Simulation summary

Formula; System; Functional; Result
bare monoclinic HfO2(-111) slab; recoil ejection of O from the surface, kick 25° from the outward normal at a random open azimuth to the O atom, which has 2 O-Hf bonds to the surface and is outermost, 1.31 nm² cell at 0 K, one trajectory after a recoil of 11.14 eV; r2SCAN molecular dynamics; "normal kinetic energy of the O atom at 5.62 fs 7.12 eV; normal kinetic energy of the O atom at 11.32 fs 4.42 eV; normal kinetic energy of the O atom at 20.02 fs 2.45 eV; normal kinetic energy of the O atom at 28.97 fs 1.87 eV; normal kinetic energy of the O atom at 40.68 fs 1.43 eV; normal kinetic energy of the O atom at 53.57 fs 1.17 eV"
α-quartz SiO2(0001) with 9.7 geminal silanols per nm²; recoil ejection of O from the surface, single recoil event of 12.93 eV, O knocked outward at 0° to the surface normal, starting 1.51 Å below the highest atom, 2 O-Si bonds to the substrate, 1.44 nm² supercell at 0 K; r2SCAN molecular dynamics; "normal kinetic energy of the O atom at 4.45 fs 10.68 eV; normal kinetic energy of the O atom at 9.51 fs 7.38 eV; normal kinetic energy of the O atom at 15.72 fs 4.51 eV; normal kinetic energy of the O atom at 22.21 fs 3.10 eV; normal kinetic energy of the O atom at 31.15 fs 2.10 eV; normal kinetic energy of the O atom at 43.15 fs 1.21 eV"